{"compound": "H|Ge1Si1|H at +0.4% strain with 16.5×10¹² holes per cm²", "method": "VASP (PBE, rigid bands)", "Stark shift of the band gap [meV]": 29}